Simulation summary

Within r²SCAN, Sr4SbPBr2 in I-4m2, no. 119 is found to have a computed band gap Eg of 1.5 eV.
BaSrAlTaO6 in F-43m, no. 216 was studied in HSE06, where its computed band gap Eg equals 5.2 eV.